{"compound": "amorphous In-Ga-Zn oxide (In:Ga:Zn = 1:1:2)", "system": "random O atom, defect-free", "method": "r2SCAN with a full core hole", "remark": "such values missed their lab check; a learned potential made the glass", "1σ scatter in the centre of gravity of the oxygen K-edge absorption among 64 sites [eV]": 0.23, "site-averaged O K-edge NEXAFS centroid for the 5 atoms with a first coordination shell of 2 Ga and 1 Zn (528–548 eV window, 1 eV broadening, calibrated to the experimental peak position of ZnO) [eV]": 538.71, "site-averaged O K-edge NEXAFS centroid for the 3 atoms with a first coordination shell of 1 Ga and 3 Zn (528–548 eV window, 1 eV broadening, calibrated to the experimental peak position of ZnO) [eV]": 538.81, "E_centroid (O K-edge XAS, 528–548 eV, 1 eV broadening, calibrated to expt. ZnO peak, avg. of the 5 sites bonded to 2 In + 1 Ga + 1 Zn) [eV]": 538.54, "site-averaged O K-edge NEXAFS centroid for the 6 atoms with a first coordination shell of 2 In and 2 Zn (528–548 eV window, 1 eV broadening, calibrated to the experimental peak position of ZnO) [eV]": 538.51}
{"compound": "adsorbate-free Ru(0001)", "system": "band of the Ru-O stretch of O bonded to Mo and Ru (the lower in wavenumber of 2 such; one mode per cell) at the reacting site before the step MoO2Cl* → MoO2* + Cl* (earlier: MoO2Cl2 dissociates at its bond to Cl), cell area 1.0 nm²", "method": "rev-vdW-DF2", "remark": "not checked against measurements", "out-of-plane IR intensity per cell [km/mol]": 0.1}
{"compound": "alpha-cristobalite SiO₂ (101) surface carrying 4.9 × 10¹⁴ single silanols/cm²", "system": "band of the Si-O stretch of OH bonded to Si (mixed with the bend of OH bonded to Si; motion of the slab's own bonds; 9 modes per cell) at the reacting site before the step O-H* + Hf(OMe)4 → O-Hf(OMe)3* + MeOH, cell area 1.6 nm²", "method": "DFT-PBEsol", "remark": "not checked against measurements", "out-of-plane IR intensity per cell [km/mol]": 580}
{"compound": "elementary step *SiI₂CH₃ → *SiICH₃ + *I on the Si/Ti-terminated (131) facet of TiSi₂ (C54 structure, a < b < c)", "method": "optB88-vdW//rev-vdW-DF2", "remark": "not checked against measurements", "energy change of the surface reaction, each species adsorbed on its own [eV]": -0.31}
{"compound": "Si monovacancy near the interface between Al₂O₃ and Si(001)", "system": "4.6 Å into the Si from interface 2, the lower (001) face of Si against Al2O3, at a site bonded to 4 Si", "method": "DFT-HSE06", "remark": "one site in one model; a nearby site is lower; a lower state of another sort isn't counted; this method missed its lab check", "effective Hubbard correlation energy U of the defect at charge 0 [eV]": 0.79}
{"compound": "AlN (aluminium nitride)", "system": "N self-interstitial paired with a Si-for-Al substitution, charge +1, spin 1/2, about Cs symmetry, nucleus: Al with 4 N at 1.87 to 1.89 Å, 4.21 Å from the atom with the most spin, mean of 2 alike", "method": "DD-PBE0 on HSE06 geometries", "atomic spin population (Voronoi partitioning) [electrons]": 0.002}
{"compound": "rock-salt-structured MgO with Mg-site Be substitution (4 in 16 f.u.)", "system": "single SQS, (111) film on NbN (in-plane lattice clamped), space group P1, a ≤ b ≤ c (pseudocubic)", "method": "DFT (LDA)", "remark": "not checked against measurements; the rock-salt cell is probably only metastable; the rock-salt cell is far from its ideal form; for one orientation of the dopants; the film keeps a shear from its dopants' order", "lattice parameter a [angstrom]": 4.226, "unit-cell dimension b [angstrom]": 4.228, "cell length c [angstrom]": 4.426}
{"compound": "bare Ti(0001) substrate", "system": "ordered monolayer of the amine C4H11N (R-NH2 → RNH2*, R = butyl), packing density 4.49 molecules/nm², 1 per supercell", "method": "r2SCAN+rVV10 on rev-vdW-DF2 geometries", "remark": "not checked against measurements; r2SCAN+rVV10's magnetism here may be an artefact", "work function of the bare surface [eV]": 4.62}
{"compound": "H₃PO₄-induced splitting of the Si–N bond in a water-solvated silicon nitride cluster (SiF₃-N(SiH₃)₂)", "system": "no additional explicit H2O molecules, 1 mol/L etchant, associative route", "method": "r2SCAN-D4/SMD//B3LYP-D4", "remark": "this method missed its lab check; the change with temperature is unreliable; ωB97M-V's Si-N barriers are far below those from measured etch rates", "lg(k/s⁻¹) per bond from Eyring theory at 80 °C and c(etchant) = 1 mol/L": 6.3, "lg(k/s⁻¹) per bond from Eyring theory at 160 °C and c(etchant) = 1 mol/L": 5.8}
{"compound": "Nb (columbium)", "system": "diffusion of Nb-site Au via Nb vacancies, path: the lowest for long-range travel", "method": "DFT-PBEsol", "remark": "this method makes the host too soft in shear; an unconfirmed saddle; this method missed its lab check", "strain derivative of the migration barrier for biaxial strain in the (110) plane (tensile positive), minimum over orientations [meV/%]": -57, "strain derivative of the migration barrier for biaxial strain in the (110) plane (tensile positive), maximum over orientations [meV/%]": 48, "strain coefficient of the migration energy under uniaxial tension along [100] [meV/%]": -3}
{"compound": "ZrSi₂ (zirconium disilicide)", "space_group": "Cmcm", "system": "interstitial Ar, a further low-energy defect structure, host Si dislodged to an off-lattice position by Ar taking its site, 2 Zr and 7 Si around the Ar atom, which lies 0.66 Å from the closest ideal Si site", "method": "RPBE on rescaled r2SCAN geometries", "remark": "not checked against measurements", "energy relative to the most stable r2SCAN site (Ar with 2 Zr and 7 Si neighbors, host Si displaced off the lattice sites) excluding zero-point energy [eV]": 0.03}
{"compound": "breaking of the silicon–germanium bond of SiH₃-GeH₃, a cluster mimicking SiGe, by the F⁻ anion with the NH₄⁺ cation in water", "system": "3 extra explicit H2O, [preassociated etchant] = 1 M, associative mechanism", "method": "ωB97M-V/SMD//B3LYP-D4", "remark": "this method missed its lab check", "Gibbs free energy of the reactant complex relative to the separated reactants at 25 °C [kJ/mol]": 32.0, "relative Gibbs energy of TS1 (Si-F formation, 25 °C, separated reactants taken as zero) [kJ/mol]": 67.2, "ΔG for forming the first intermediate, an adduct, from the separate reactants at 25 °C [kJ/mol]": 47.0, "Gibbs free energy change at 25 °C from the separated reactants to the second intermediate, with the bond broken and a new group bonded to the central atom [kJ/mol]": 62.1, "G_rel of intermediate 3 (bond cleaved, new substituent on the central atom, 25 °C, zero at isolated reactants) [kJ/mol]": 61.3, "Gibbs free energy change at 25 °C from the separated reactants to transition state 4 (H-transfer step) [kJ/mol]": 73.7}
{"compound": "OSG (SiCOH) with one methyl group per three Si atoms (modeled as Si₃₀C₁₀O₅₅H₃₀)", "system": "reaction Si-O + CH3OH → Si-OCH3 + H-O of one molecule with one Si-O bond, at one 1.63 Å bond picked for a low product, with the attacked Si bonded to 3 O and 1 C, and the leaving O to 2 Si at an angle of 151° to the bond, at the transition state", "method": "r2SCAN+rVV10", "remark": "the glass is a bond-switching model", "imaginary normal-mode frequency with the remainder of the glass matrix immobilized [1/cm]": 210, "internuclear distance r between the attacked silicon and the leaving oxygen [angstrom]": 2.03, "distance from the molecule-derived O to the attacked Si site [angstrom]": 1.82, "separation of the migrating hydrogen from the molecule-derived oxygen [angstrom]": 1.06, "separation between the departing oxygen and the hydrogen being transferred [angstrom]": 1.42}
{"compound": "amorphous Al2O3 between TaN(001) electrodes with 4.8 more O per nm²", "system": "O atom (bonded to 3 Al at 1.75 to 1.84 Å; 2.8 Å from the defect's centre; 3.6 Å into the amorphous Al2O3 from the electrode's outer plane) at interstitial O (2.0 Å into the amorphous Al2O3 from the electrode's outer plane) in a stack", "method": "r2SCAN ΔSCF", "remark": "atoms' shifts narrowly missed their lab check; one small model of the interface; the stack has a lower, rebuilt form; includes a wider rearrangement of the stack; atoms move off their sites; the oxide's binding energies are probably too high", "O 1s BE (vs. EF, calibrated to one measured line) [eV]": 531.12}
{"compound": "interstitial V in amorphous Ni₆₀Nb₄₀", "system": "geometry-optimized from the largest cavities, site average", "method": "DFT-r2SCAN", "remark": "this method missed its lab check; a learned potential made the glass; single hops understate the barrier to diffusion", "lowest barrier for a single hop [eV]": 1.23}
{"compound": "HfO2/SiO2 on Si(001)", "system": "O atom (bonded to 4 Hf at 2.10 to 2.50 Å; 5.2 Å from the defect's centre; 3.1 Å into the amorphous HfO2 from the SiO2/HfO2 interface nearest the channel's upper face) at an O vacancy (charge 0; 4.5 Å into the amorphous HfO2 from the SiO2/HfO2 interface nearest the channel's upper face) in a stack", "method": "PBEsol ΔSCF on HSE06 geometries", "remark": "atoms' shifts narrowly missed their lab check; one small model of the interface; a final state kept from drawing electrons into an empty level; includes this model's interface dipole", "O 1s binding energy shift with respect to the average peak position within the amorphous SiO₂ on top of the channel without the defect [eV]": -1.62, "initial-state effect on the O 1s core-level shift relative to the mean O 1s line of pristine amorphous SiO₂ on the channel's upper face [eV]": -0.22, "final-state part of the O 1s CLS referenced to the defect-free amorphous SiO₂ mean line on the channel's upper face [eV]": -1.40}
{"compound": "bare Ir(111) substrate", "system": "ordered monolayer of the alkyne C20H38 (R-C≡CH → RCC* + ½ H2, R = octadecyl)", "method": "BEEF-vdW on rev-vdW-DF2 geometries", "remark": "this kind of calculation missed its lab check", "packing density with the lowest energy per molecule among 3.93, 4.49 and 5.24 [molecules/nm²]": 3.93}
{"compound": "Y impurity replacing Hf at the 180° DW on (010) in the polar o-phase (Pca2_1) of Hf₀.₅Zr₀.₅O₂", "system": "tetragonal-preserving, in-register wall, planar cation ordering alternating along c, -1% biaxial strain normal to the polar direction, q=-1, defect at (0, 0, 0) in non-polar parent coordinates, wall area per defect 53 Å², wall migration with each O confined to its cation tetrahedron", "method": "HSE06 on r2SCAN+rVV10 geometries", "remark": "not checked against measurements", "pristine-wall migration barrier for the same area of wall [eV]": 0.094}
{"compound": "amorphous indium gallium zinc oxide with an atomic ratio of In:Ga:Zn = 2:3:1", "system": "O atom (bonded to 3 Ga; 2.80 Å from the defect) at an O vacancy holding two H (charge 0; as two H on metals; the missing O was bonded to 1 In and 2 Ga; nearest metals Ga at 1.8 Å, In at 2.2 Å, Ga at 2.4 Å, Ga at 3.4 Å and Ga at 3.8 Å)", "method": "DFT-r2SCAN", "remark": "not checked against measurements; a learned potential made the glass; with the core hole its sign may differ", "initial-state oxygen 1s core-electron binding energy minus its mean value in the film without defects [eV]": -0.07, "initial-state oxygen 1s core-electron binding energy minus that of the same atom without the defect [eV]": -0.06}
{"compound": "hydroxylated bixbyite In₂O₃(111) substrate with 3.4 × 10¹⁴ bridging OH groups/cm²", "system": "C atom (in C2H6GaO; bonded to 3 H and C) of the adsorbed product of the step O-GaEt2* + H2O → O-GaEt(OH)* + C2H6 (earlier: GaEt3 binds at O-H and loses Et as C2H6), surface concentration Γ = 0.56 nm⁻²", "method": "HSE06 ΔSCF on r2SCAN+rVV10 geometries", "remark": "its lab check passed, but had no case like this; the product may have lower forms", "C 1s core-level binding energy (CLBE, from the surface's pre-adsorption vacuum level, aligned to one measured peak) [eV]": 289.02}
{"compound": "HfZrO4", "space_group": "Pc", "system": "Al on Zr's site next to Ti on Hf's site, an ordered alloy, in its lowest form at each charge", "method": "DFT-HSE06", "remark": "the supercell may bias an open shell's anisotropy; not checked against measurements", "strain derivative of the defect formation energy, dE_f/dε, for biaxial tension in the (001) plane, q = -2, EF at the VBM [meV/%]": 20, "rate of change of formation energy with axial tensile strain, stress applied along [100] only, charge -2, electron chemical potential at the valence band maximum [meV/%]": -15}
{"compound": "sapphire (aluminum(III) oxide)", "system": "Ge-for-Al substitution paired with a F-for-O substitution, charge +1, spin 1/2, about C1 symmetry, nucleus: Ge with 5 O at 1.88 to 2.13 Å, part of the defect and with the most spin", "method": "DD-PBE0 on HSE06 geometries", "remark": "this charge is never the stable one", "CQ(⁷³Ge) [MHz]": 25.8, "atomic spin population (Voronoi partitioning) [electrons]": 0.451}
{"compound": "monoclinic zirconium(IV) oxide", "space_group": "P2₁/c", "system": "Cr-for-Zr substitution, net charge 0, spin quantum number 1, approx. C1 local symmetry", "method": "DFT-HSE06", "sum of Cr atomic spin populations [electrons]": 2.06, "sum of O atomic spin populations [electrons]": -0.09, "sum of Zr atomic spin populations [electrons]": 0.03}
{"compound": "rearranged form of bare β-Si3N4(0001)", "system": "one impact of a neutral 50 eV Ar atom, incident at 55° from the normal, on a line that passes 0.82 Å from N 0.5 Å below the top and 1.53 Å from Si 1.9 Å below the top, slab at 0 K, depths below the host's highest atom, negative above it", "method": "r2SCAN molecular dynamics", "remark": "one trajectory, not a mean", "projectile depth at 0.8 fs [angstrom]": -2.77, "projectile depth at 5 fs [angstrom]": -2.40, "projectile depth at 9.2 fs [angstrom]": -2.02, "projectile depth at 13.4 fs [angstrom]": -1.65, "projectile depth at 17.6 fs [angstrom]": -1.28, "projectile depth at 21.7 fs [angstrom]": -0.91}